Simulation summary

CaB2C2 (#140)
functional: DFT-r2SCAN
volume: 10.6 Å³/atom

GdSc3Cu16Ga4 (P-43m)
functional: PET-OMat-S (machine-learned potential)
volume: 14.3 Å³/atom